Simulation summary

Q: What does r2SCAN give for the O-O pair (interstitial O) in Co [Fm-3m] (108-site supercell, 2.46 Å apart, sharing 2 host neighbours, each O beside 6 Co, parallel moments)?
A: The magnetic moment of O is 0.20 μB.